DFT results

With BLYP, we obtain for ZrHfSr₂O₆ (space group P4/m, #83) (remark: doubtful: the cell and its end members may not have kept one structure) an energy of mixing from SrZrO3 and SrHfO3 in the Pmc21 structure of 0.513 meV/atom.